Calculated properties

When CsRbAl2As2O7 (Imm2) is calculated with LAK (remark: doubtful: it includes the strain energy of another functional's geometry), the mixing enthalpy with respect to Imm2 Cs2Al2As2O7 and Imm2 Rb2Al2As2O7 is 0.211 meV atom⁻¹.